First-principles data

Ti4WSb [P4/mmm] | the learned potential PET-MAD, at its own relaxed structure and not DFT's | volume in a learned potential, at its own relaxed structure: 17.19 Å³ per atom | formation energy in a learned potential, at its own relaxed structures: -0.184 eV per atom | energy above rivals in a learned potential, at its own relaxed structures: 156 meV per atom
BiPdO [P4/nmm] | the learned potential PET-MAD, at its own relaxed structure and not DFT's | volume in a learned potential, at its own relaxed structure: 17.69 Å³ per atom | formation energy in a learned potential, at its own relaxed structures: -0.562 eV per atom | energy above rivals in a learned potential, at its own relaxed structures: 262 meV per atom
Na2I [P-3m1] | the learned potential PET-MAD, at its own relaxed structure and not DFT's | volume in a learned potential, at its own relaxed structure: 39.09 Å³ per atom | formation energy in a learned potential, at its own relaxed structures: -0.833 eV per atom | energy above rivals in a learned potential, at its own relaxed structures: 160 meV per atom
TiSiAs [#129] | the learned potential PET-MAD, at its own relaxed structure and not DFT's | volume in a learned potential, at its own relaxed structure: 15.69 Å³ per atom | formation energy in a learned potential, at its own relaxed structures: -0.684 eV per atom | energy above rivals in a learned potential, at its own relaxed structures: 32 meV per atom
Ag2Sr3CaO6 [Cm] | the learned potential PET-MAD, at its own relaxed structure and not DFT's | volume in a learned potential, at its own relaxed structure: 15.15 Å³ per atom | formation energy in a learned potential, at its own relaxed structures: -2.121 eV per atom | energy above rivals in a learned potential, at its own relaxed structures: 37 meV per atom
Pt2PaLi [#225] | the learned potential PET-MAD, at its own relaxed structure and not DFT's | volume in a learned potential, at its own relaxed structure: 18.52 Å³ per atom | formation energy in a learned potential, at its own relaxed structures: -0.937 eV per atom | energy above rivals in a learned potential, at its own relaxed structures: 147 meV per atom
IrBaSi [#198] | the learned potential PET-MAD, at its own relaxed structure and not DFT's | volume in a learned potential, at its own relaxed structure: 24.25 Å³ per atom | formation energy in a learned potential, at its own relaxed structures: -0.843 eV per atom | energy above rivals in a learned potential, at its own relaxed structures: 51 meV per atom
Ca2AlSiH2 [R3m] | the learned potential PET-MAD, at its own relaxed structure and not DFT's | volume in a learned potential, at its own relaxed structure: 18.58 Å³ per atom | formation energy in a learned potential, at its own relaxed structures: -0.486 eV per atom | energy above rivals in a learned potential, at its own relaxed structures: 76 meV per atom
NbTi3C2F4 [#6] | the learned potential PET-MAD, at its own relaxed structure and not DFT's | volume in a learned potential, at its own relaxed structure: 11.60 Å³ per atom | formation energy in a learned potential, at its own relaxed structures: -2.325 eV per atom | energy above rivals in a learned potential, at its own relaxed structures: 39 meV per atom
Bi4Ac2BaTe2 [#99] | the learned potential PET-MAD, at its own relaxed structure and not DFT's | volume in a learned potential, at its own relaxed structure: 37.84 Å³ per atom | formation energy in a learned potential, at its own relaxed structures: -1.158 eV per atom | energy above rivals in a learned potential, at its own relaxed structures: 55 meV per atom
CaGaAlC [Cmcm] | the learned potential PET-MAD, at its own relaxed structure and not DFT's | volume in a learned potential, at its own relaxed structure: 17.87 Å³ per atom | formation energy in a learned potential, at its own relaxed structures: -0.248 eV per atom | energy above rivals in a learned potential, at its own relaxed structures: 189 meV per atom
In6Rb [#139] | the learned potential PET-MAD, at its own relaxed structure and not DFT's | volume in a learned potential, at its own relaxed structure: 32.34 Å³ per atom | formation energy in a learned potential, at its own relaxed structures: -0.071 eV per atom | energy above rivals in a learned potential, at its own relaxed structures: 118 meV per atom
CsCu6Ge2 [P4/mmm] | the learned potential PET-MAD, at its own relaxed structure and not DFT's | volume in a learned potential, at its own relaxed structure: 18.82 Å³ per atom | formation energy in a learned potential, at its own relaxed structures: 0.050 eV per atom | energy above rivals in a learned potential, at its own relaxed structures: 131 meV per atom
Ir3Rh4USi3 [#187] | the learned potential PET-OMATPES, at its own relaxed structure and not DFT's | volume in a learned potential, at its own relaxed structure: 15.15 Å³ per atom | formation energy in a learned potential, at its own relaxed structures: -0.504 eV per atom | energy above rivals in a learned potential, at its own relaxed structures: 301 meV per atom
ScCsO2 [#122] | the learned potential PET-MAD, at its own relaxed structure and not DFT's | volume in a learned potential, at its own relaxed structure: 20.74 Å³ per atom | formation energy in a learned potential, at its own relaxed structures: -2.944 eV per atom | energy above rivals in a learned potential, at its own relaxed structures: -26 meV per atom
BaTe3 [#63] | the learned potential PET-MAD, at its own relaxed structure and not DFT's | volume in a learned potential, at its own relaxed structure: 38.63 Å³ per atom | formation energy in a learned potential, at its own relaxed structures: -0.911 eV per atom | energy above rivals in a learned potential, at its own relaxed structures: 187 meV per atom
Ga2Sr2I [#166] | the learned potential PET-MAD, at its own relaxed structure and not DFT's | volume in a learned potential, at its own relaxed structure: 30.30 Å³ per atom | formation energy in a learned potential, at its own relaxed structures: -1.073 eV per atom | energy above rivals in a learned potential, at its own relaxed structures: -73 meV per atom
InBeN [#129] | the learned potential PET-MAD, at its own relaxed structure and not DFT's | volume in a learned potential, at its own relaxed structure: 14.38 Å³ per atom | formation energy in a learned potential, at its own relaxed structures: -0.506 eV per atom | energy above rivals in a learned potential, at its own relaxed structures: 191 meV per atom
GaInMg2N [#156] | the learned potential PET-MAD, at its own relaxed structure and not DFT's | volume in a learned potential, at its own relaxed structure: 17.07 Å³ per atom | formation energy in a learned potential, at its own relaxed structures: -0.445 eV per atom | energy above rivals in a learned potential, at its own relaxed structures: 65 meV per atom
Au5Ti2O [#164] | the learned potential PET-MAD, at its own relaxed structure and not DFT's | volume in a learned potential, at its own relaxed structure: 15.68 Å³ per atom | formation energy in a learned potential, at its own relaxed structures: -0.775 eV per atom | energy above rivals in a learned potential, at its own relaxed structures: 134 meV per atom
SnSrLi8 [#99] | the learned potential PET-MAD, at its own relaxed structure and not DFT's | volume in a learned potential, at its own relaxed structure: 26.25 Å³ per atom | formation energy in a learned potential, at its own relaxed structures: -0.067 eV per atom | energy above rivals in a learned potential, at its own relaxed structures: 156 meV per atom
TcCaH3 [#221] | the learned potential PET-MAD, at its own relaxed structure and not DFT's | volume in a learned potential, at its own relaxed structure: 9.64 Å³ per atom | formation energy in a learned potential, at its own relaxed structures: -0.303 eV per atom | energy above rivals in a learned potential, at its own relaxed structures: 175 meV per atom
Pt2SrP4 [#139] | the learned potential PET-MAD, at its own relaxed structure and not DFT's | volume in a learned potential, at its own relaxed structure: 19.42 Å³ per atom | formation energy in a learned potential, at its own relaxed structures: -0.741 eV per atom | energy above rivals in a learned potential, at its own relaxed structures: 223 meV per atom
Cs2Pd3Bi3 [P21/m] | the learned potential PET-MAD, at its own relaxed structure and not DFT's | volume in a learned potential, at its own relaxed structure: 35.21 Å³ per atom | formation energy in a learned potential, at its own relaxed structures: -0.382 eV per atom | energy above rivals in a learned potential, at its own relaxed structures: 49 meV per atom